With LDA, we obtain for wurtzite Al0.67Sc0.33N with 8.33% Zn and 8.33% Hf on the cation sublattice (stress-free, one quasi-random Al24Sc16Hf4Zn4N48 cell) (remark: not checked against measurements) a unit-cell dimension a of 3.334 angstrom and a c lattice parameter of 4.799 angstrom.